Calculated properties

Si<sub>2</sub>ON<sub>2</sub> (disilicon dinitride oxide) [Cmc2<sub>1</sub>] | DFT (PBEsol) | calculated least direct gap 4.94 eV
RbLaO<sub>2</sub> [R-3m], gap: HSE06, wavelength: 589, thickness: 500 | r2SCAN with independent particles and HSE06's gap, where absorption reaches 1 per μm | photon energy at which absorption reaches 1 per μm 4.92 eV
Li<sub>13</sub>Mg<sub>2</sub>Si<sub>3</sub> [P6/mmm] | DFT (PBE) | calculated band gap 0.00 eV
Ca<sub>2</sub>(BH<sub>4</sub>)<sub>3</sub>H [Pm] | DFT (PBE) | density 1.20 g/cm³ | energy above competing phases 31 meV/atom | cohesive energy 3.23 eV/atom
NaAlCrF<sub>6</sub> [Pc] | PBE+U (remark: the magnetic order is undecided) | largest atomic moment 3.15 μB | magnetisation 0.42 T | lead of parallel spins over the best other order 0.0 meV per magnetic atom
BaBi<sub>2</sub>F<sub>8</sub> [R-3m] | DFT (PBE) | magnetic moment 0.00 μB/atom
LaMo<sub>2</sub>Re<sub>2</sub>Si<sub>2</sub> [Cmmm] | r2SCAN meta-GGA | shear modulus 101 GPa | Young's modulus 247 GPa
2H-barium nickel trioxide [P6<sub>3</sub>/mmc] | r2SCAN+U | magnetic moment 0.00 μB/atom